Calculated properties

an O vacancy with 2 added Cl near the a-SiO₂/a-InGaZnO₄ interface (model 2) (1.2 Å from interface 1 on the amorphous InGaZnO₄ side) was studied in HISS (remark: one site in one model; shallow levels aren't counted; includes a wider rearrangement of the stack), where its stable charge with the Fermi level at the VBM of amorphous InGaZnO4 equals 2 e and its stable charge with the Fermi level at the CBM of amorphous InGaZnO4 equals 0.00 e.
missing O atom with N added, near the boundary of amorphous Al₂O₃ on amorphous InGaZnO₄ (2.0 Å from interface 1 on the amorphous Al₂O₃ side) was studied in DFT (r2SCAN) (remark: one site in one model; shallow levels aren't counted; includes a wider rearrangement of the stack), where its stable charge with the Fermi level at the VBM of amorphous InGaZnO4 equals 3 e and its stable charge with the Fermi level at the CBM of amorphous InGaZnO4 equals -1 e.